bare NiSi(010), in the setting Pnma, whose b is the shortest axis, surface Ni atom (bonded to 4 Si, and to Cl of the adsorbate; 0.1 Å above the adsorbate-free surface's top heavy atom) beside reacted PCl3 (split into Cl2P (on Ni and Si) and Cl (on Si)), coverage 0.89 per nm² | r2SCAN ΔSCF on r2SCAN+rVV10 geometries (remark: its lab check passed, but had no case like this; the thin slab distorts; the surface is metastable, as it has a lower form; other products may be lower) | nickel 2p3/2 core-electron binding energy shift (ΔCEBE) from the same level in the substrate: -0.89 eV | initial-state contribution to the Ni 2p3/2 core-level shift relative to the substrate peak: -0.88 eV | Ni 2p3/2 final-state shift vs. the substrate line: -0.01 eV